First-principles data

formula  symmetry  functional  result
monoclinic Zr4Pd3Au  #6  r2SCAN meta-GGA  shortest Zr–Pd distance 2.78 Å; shortest Zr–Au distance 2.84 Å
tetragonal TaNbRhAu  #99  r2SCAN meta-GGA  shortest Ta–Rh distance 2.64 Å; shortest Nb–Au distance 2.77 Å